First-principles data

transition-state theory on HSE06-D3(BJ)//r²SCAN+rVV10 predicts that the etch step (*O)3SiF + HF(g) → (*O)2SiF2 + *OH (HF breaking the Si-O back bond; once the site has reacted with 1 HF) on bare α-quartz SiO2(0001), closed by siloxane bridges (1.44 nm² cell) (remark: r2SCAN+rVV10 missed its lab check on barriers) has a log10 reaction rate (s⁻¹ per free site, from gas, 1 Torr, 25 °C) of -13.2, a log10 reaction rate (s⁻¹ per free site, from gas, 1 Torr, 250 °C) of -6.5, a log10 reaction rate (s⁻¹ per free site, from gas, 1 Torr, 600 °C) of -2.9, a log10 k (k in s⁻¹, reaction from the adsorbed state, 25 °C) of -7.8 and a log10 k (k in s⁻¹, reaction from the adsorbed state, 250 °C) of 0.5.